DFT results

| compound | space group | system | theory | remark | isotropic HFCC of ²⁹Si [MHz] | b(²⁹Si) (A∥ = a + 2b) [MHz] |
|---|---|---|---|---|---|---|
| alpha-quartz silicon dioxide | - | Si-site Ga neighboring Si-site Ge, charge 0, spin 1/2, about C1 symmetry, nucleus: Si with 4 O at 1.60 to 1.62 Å, 3.97 Å from the atom with the most spin | DD-PBE0 on HSE06 geometries | HSE06, which gave the structure, may spread the hole too far; the isotropic part lacks core polarization | 0.69 | -0.31 |
| 4H-carborundum | - | Si-site Al neighboring Si-site Be, 4H polytype, charge 0, spin 1/2, on the hexagonal site of Si and the quasi-cubic site of Si, about Cs symmetry, nucleus: Si with 4 C at 1.87 to 1.91 Å, 1.87 Å from the atom with the most spin, mean of 2 alike | r2SCAN on HSE06 geometries | the ground state is unsure; may be spin-contaminated; the isotropic part lacks core polarization | 17.9 | -0.48 |
| zincblende gallium(III) arsenide | - | As-site Si neighboring an As vacancy defect, charge +1, spin 1/2, about Cs symmetry, nucleus: Si with 4 Ga at 2.35 to 2.42 Å, part of the defect, 6.15 Å from the atom with the most spin | DD-PBE0 on HSE06 geometries | this charge is never the stable one; the isotropic part lacks core polarization | 1.08 | -0.17 |
| zircon-type ZrSiO4 | - | O vacancy defect neighboring the H interstitial, charge 0, spin 1/2, about Cs symmetry, nucleus: Si with 1 H at 1.47 Å and 3 O at 1.61 to 1.62 Å, 3.2 Å from the atom with the most spin | HSE06 hybrid DFT | this charge is never the stable one; the isotropic part lacks core polarization | -226 | -5.86 |
| beta-trisilicon tetranitride | - | Si-site Ir, charge -2, spin 1/2, about C1 symmetry, nucleus: Si with 4 N at 1.64 to 1.76 Å, 3.12 Å from the atom with the most spin | DD-PBE0 on HSE06 geometries | the ground state is unsure; the isotropic part lacks core polarization | 7.70 | -1.16 |
| zircon-type hafnium orthosilicate | - | Si-site B neighboring the H interstitial, charge -1, spin 1/2, about C1 symmetry, nucleus: Si with 4 O at 1.65 to 1.69 Å, 2.49 Å from the atom with the most spin | DD-PBE0 on HSE06 geometries | this charge is never the stable one; the isotropic part lacks core polarization | -103 | -15.7 |
| diamond cubic Si | Fd-3m | Au on Si's site next to interstitial Cr, charge -1, spin 2, about Cs symmetry, nucleus: Si with 4 Si at 2.31 to 2.36 Å, 4.8 Å from the atom with the most spin, mean of 2 alike | HSE06 hybrid DFT | sensitive to the k-mesh; the isotropic part lacks core polarization | -7.24 | -0.08 |
| monoclinic zirconium oxide | - | Zr-site Si neighboring Zr-site Sr, charge -1, spin 1/2, about C1 symmetry, nucleus: Si with 4 O at 1.62 to 1.69 Å, part of the defect, 3.07 Å from the atom with the most spin | PBEsol on HSE06 geometries | this charge is never the stable one; the isotropic part lacks core polarization | 11.2 | -0.52 |
| zincblende SiGe | F-43m | Si-site Ga neighboring the H interstitial, an ordered alloy, charge -1, spin 1/2, about Cs symmetry, nucleus: Si with 4 Ge at 2.39 to 2.40 Å, 8.23 Å from the atom with the most spin, mean of 2 alike | r2SCAN on HSE06 geometries | this charge is never the stable one; probably depends on the cell's size; the isotropic part lacks core polarization | -26.6 | -1.25 |
| α-aluminium oxide | - | Al-site Si neighboring Al-site Zr, charge +1, spin 1/2, about C1 symmetry, nucleus: Si with 6 O at 1.69 to 1.91 Å, part of the defect, 3.31 Å from the atom with the most spin | r2SCAN on HSE06 geometries | this charge is never the stable one; the isotropic part lacks core polarization | -83.5 | -1.90 |
| hafnium zirconate | Pc | Hf-site Si neighboring Hf-site Si, polar orthorhombic phase, Hf and Zr in alternate (001) planes, charge -1, spin 1/2, about C1 symmetry, nucleus: Si with 5 O at 1.71 to 1.83 Å, part of the defect, 6.45 Å from the atom with the most spin | r2SCAN on HSE06 geometries | this charge is never the stable one; the isotropic part lacks core polarization | 0.06 | -0.11 |
| monoclinic hafnium dioxide | - | Hf-site Si neighboring Hf-site Zr, charge +1, spin 1/2, about C1 symmetry, nucleus: Si with 5 O at 1.70 to 1.89 Å, part of the defect, 2.76 Å from the atom with the most spin | PBEsol on HSE06 geometries | the isotropic part lacks core polarization | 14.3 | -0.48 |